DFT results

formula  case  functional  remark  result
splitting of chemisorbed SiH2F into adsorbed SiHF and a hydrogen adatom on Si-terminated Mo3Si(110)  -  rev-vdW-DF2  -  d(Si–H) at the transition state for the bond being cleaved 2.29 angstrom; magnitude of the TS imaginary frequency with the slab atoms held fixed 464 cm-1; net adsorbate charge at the transition state from Bader analysis -0.42 e; ZPE correction to the forward barrier -0.08 eV
SiHF* dissociation to SiF* + H* at the (111) surface of rhodium  -  rev-vdW-DF2  the saddle is mainly another motion than the bond's breaking  d(Si–H) at the transition state for the bond being cleaved 1.51 angstrom; magnitude of the TS imaginary frequency with the slab atoms held fixed 38 cm-1; net adsorbate charge at the transition state from Bader analysis 0.58 e; ZPE correction to the forward barrier -0.01 eV
the reaction SiH2Cl2* → SiHCl2* + H* on Ni/Si-terminated NiSi(111)  -  rev-vdW-DF2  -  d(Si–H) at the transition state for the bond being cleaved 1.56 angstrom; magnitude of the TS imaginary frequency with the slab atoms held fixed 38 cm-1; net adsorbate charge at the transition state from Bader analysis -0.05 e; ZPE correction to the forward barrier -0.02 eV
surface reaction SiH4* + F* → SiH3* + HF* on the Si-terminated NbSi2(10-12) surface  -  rev-vdW-DF2  -  d(Si–H) at the transition state for the bond being cleaved 2.25 angstrom; forming H-F bond distance at the TS 1.11 angstrom; magnitude of the TS imaginary frequency with the slab atoms held fixed 581 cm-1; net adsorbate charge at the transition state from Bader analysis -0.79 e; ZPE correction to the forward barrier -0.10 eV
surface reaction SiH2Cl2(a) → SiHCl2(a) + H(a) on the Si termination of HfSi(210) (unit cell axes b < c < a)  -  rev-vdW-DF2  it probably has a faster way to split  d(Si–H) at the transition state for the bond being cleaved 1.95 angstrom; magnitude of the TS imaginary frequency with the slab atoms held fixed 352 cm-1; net adsorbate charge at the transition state from Bader analysis -1.08 e; ZPE correction to the forward barrier -0.08 eV
the reaction SiH2I* → SiHI* + H* on Co/Si-terminated CoSi(100)  -  rev-vdW-DF2  -  d(Si–H) at the transition state for the bond being cleaved 2.35 angstrom; magnitude of the TS imaginary frequency with the slab atoms held fixed 303 cm-1; net adsorbate charge at the transition state from Bader analysis 0.07 e; ZPE correction to the forward barrier -0.05 eV
Si3H8(ads) → SiH3SiH2SiH2(ads) + H(ads) on CoSi2(111) (Si termination, Si precoverage 16.1 nm⁻²)  slab cell with a surface area of 1.12 nm²  rev-vdW-DF2  -  d(Si–H) at the transition state for the bond being cleaved 1.70 angstrom; magnitude of the TS imaginary frequency with the slab atoms held fixed 412 cm-1; net adsorbate charge at the transition state from Bader analysis -0.14 e; ZPE correction to the forward barrier -0.10 eV
surface reaction cyclo[C(CH3)(SiH)CHCHCHCH](ads) → cyclo[C(CH3)(Si)CHCHCHCH](ads) + H(ads) on PtSi(011) (Si termination, b < a < c setting)  -  rev-vdW-DF2  -  d(Si–H) at the transition state for the bond being cleaved 1.81 angstrom; magnitude of the TS imaginary frequency with the slab atoms held fixed 661 cm-1; net adsorbate charge at the transition state from Bader analysis -0.77 e; ZPE correction to the forward barrier -0.10 eV